theta-Al2O3, complex formed by a vacant oxygen site and a vacant aluminum site, charge: -2 e, spin: 1/2, sites: Al (CN 4, avg. Al–O 1.77 Å) and O (CN 3, avg. O–Al 1.83 Å), point group: ~Cs by PBEsol on HSE06 geometries => total net spin on aluminum atoms 0.63 electrons, total net spin on oxygen atoms 0.37 electrons
ordered Hf0.5Zr0.5O2 [Pc], complex formed by a vacant oxygen site and aluminum replacing zirconium, polar orthorhombic phase, alternating Hf/Zr (001) layers, charge state +2, S = 1/2, O site coordinated by 2 Hf and 2 Zr (average distance 2.19 Å), approximately C1 symmetry by r²SCAN on HSE06 geometries => total net spin on aluminum atoms -0.01 electrons, total net spin on hafnium atoms -0.01 electrons, total net spin on oxygen atoms 1.03 electrons, total net spin on zirconium atoms -0.01 electrons
alpha-quartz O2Si, complex formed by interstitial hydrogen and aluminum replacing silicon, defect charge +1, electron spin 1/2, point symmetry ~C1 by PBEsol on HSE06 geometries (remark: HSE06, which gave the structure, may spread the hole too far) => total net spin on aluminum atoms -0.01 electrons, total net spin on hydrogen atoms 0.00 electrons, total net spin on oxygen atoms 1.02 electrons, total net spin on silicon atoms -0.01 electrons
AlN, aluminum self-interstitial, charge state +2, total spin 1/2, approximate point group C3v by r²SCAN on HSE06 geometries (remark: this charge is never the stable one) => total net spin on aluminum atoms 0.59 electrons, total net spin on nitrogen atoms 0.41 electrons
wurtzite GaN [P63mc], Al on Ga's site next to a vacancy of Ga, charge 0, spin 3/2, about Cs symmetry by DFT-HSE06 => total net spin on aluminum atoms 0.00 electrons, total net spin on gallium atoms -0.05 electrons, total net spin on nitrogen atoms 3.05 electrons